MACE-MPA-0 (machine-learned potential) run on BiSb (#160), +4.5% uniaxial strain along [0001], other dimensions held (remark: doubtful: it relaxed to a cell whose proportions differ from the given one's by over 8%) finished: energy relative to the unstrained cell = 6.690 meV/atom, uniaxial stress, positive in tension = 1.306 GPa
rVV10+U run on ordered Ba₀.₅Sr₀.₅Zr₀.₅Ti₀.₅O₃ (#47) finished: hole mass (harmonic mean over directions) = 1.373 m_e